Compound; Functional; Remark; Result
film of Zr9S2(001) on rubidium azide (001); r2SCAN+rVV10 with HSE06 band edges; this method failed a lab check: a barrier's change between two metals on one substrate; "Ec − EF at the interface 2.08 eV; EF − Ev at the interface 3.48 eV"
boron arsenide (110)/Ba2ZrS4(101) junction, lattice match 3; r2SCAN+rVV10 with HSE06 band edges; -; "hole barrier from BAs into Ba2ZrS4 0.860 eV; electron barrier from Ba2ZrS4 into BAs 1.25 eV"